Within LAK on r2SCAN geometries, an O atom (bonded to 1 Ga and 3 Zn; 3.54 Å from the defect) at interstitial H (charge -1; as a hydroxyl; nearest metals Zn at 2.5 Å, Zn at 2.5 Å, Zn at 3.2 Å, Ga at 3.6 Å and In at 3.6 Å) in amorphous InGaZnO4 of low density (4.75 g/cm³) (remark: such values missed their lab check; a learned potential made the glass; metals trap two of the electrons, and in HSE06 such forms are almost never as stable as charge +1; the sign means little, as η is near 1) is found to have an oxygen-17 quadrupolar coupling C_Q of -2.42 MHz.
Within r2SCAN with semicore states, an O atom (bonded to 1 In and 2 Ga at 1.86 to 2.15 Å) in a-In–Ga–Zn–O with cation ratio In:Ga:Zn = 1:3:2 (quenched, defect-free, sample ID 1) (remark: such values missed their lab check; a learned potential made the glass) is found to have an oxygen-17 quadrupolar coupling C_Q of 5.81 MHz.
Within HSE06 on r2SCAN geometries, an O atom (bonded to 2 In and 2 Zn; 3.26 Å from the defect) at interstitial H (charge +1; as a hydroxyl; nearest metals Zn at 2.3 Å, Zn at 2.5 Å, In at 2.5 Å, In at 2.7 Å and In at 2.9 Å) in a-In–Ga–Zn–O with cation ratio In:Ga:Zn = 5:1:6 (remark: such values missed their lab check; a learned potential made the glass) is found to have an oxygen-17 quadrupolar coupling C_Q of -1.86 MHz.
Within r²SCAN, an O atom (bonded to 4 In at 2.13 to 2.25 Å) in amorphous In-Ga-O with In:Ga = 2:1 (quenched, defect-free, sample ID 2) (remark: such values missed their lab check; a learned potential made the glass) is found to have an oxygen-17 quadrupolar coupling C_Q of -2.37 MHz and a η_Q of 0.79.
An O atom (bonded to 2 In and 1 Ga at 1.87 to 2.17 Å) in a-In–Ga–Zn–O with cation ratio In:Ga:Zn = 3:1:1 (quenched, defect-free, sample ID 3) was studied in HSE06 on r2SCAN geometries (remark: such values missed their lab check; a learned potential made the glass), where its oxygen-17 quadrupolar coupling C_Q equals 5.11 MHz.
Within LAK on r2SCAN geometries, an O atom (bonded to 2 Ga and 1 Zn; 2.82 Å from the defect) at an O vacancy holding one H (charge +1; as H on metal; the missing O was bonded to 3 Ga; nearest metals Ga at 1.8 Å, Ga at 2.0 Å, Ga at 2.3 Å, Ga at 3.3 Å and Zn at 3.4 Å) in amorphous Ga-Zn-O with Ga:Zn = 2:1 (remark: such values missed their lab check; a learned potential made the glass) is found to have an oxygen-17 quadrupolar coupling C_Q of 5.57 MHz.
An O atom (bonded to 2 In and 2 Zn; 2.83 Å from the defect) at interstitial H (charge +1; as a hydroxyl; nearest metals Zn at 2.4 Å, Zn at 2.5 Å, Zn at 2.6 Å, Zn at 2.6 Å and Zn at 2.7 Å) in amorphous In-Zn-O with In:Zn = 1:5 was studied in r²SCAN (remark: such values missed their lab check; a learned potential made the glass; includes a lasting rearrangement of the glass), where its oxygen-17 quadrupolar coupling C_Q equals 3.75 MHz and its η_Q equals 0.19.
Within HSE06 on r2SCAN geometries, an O atom (bonded to 2 In and 1 Ga; 3.18 Å from the defect) at interstitial H (charge -1; as H on metal; nearest metals Ga at 1.7 Å, In at 2.1 Å, In at 2.4 Å, Zn at 2.8 Å and In at 3.0 Å) in a-In–Ga–Zn–O with cation ratio In:Ga:Zn = 1:2:1 (remark: such values missed their lab check; a learned potential made the glass; usually not the lowest form at this charge; includes a lasting rearrangement of the glass) is found to have an oxygen-17 quadrupolar coupling C_Q of 5.30 MHz.